{"compound": "Ca3Pd7Zn2", "space_group": "R-3m", "method": "r2SCAN", "superconducting transition temperature for μ* = 0.10 [K]": 0.00, "superconducting transition temperature for μ* = 0.16 [K]": 0.00}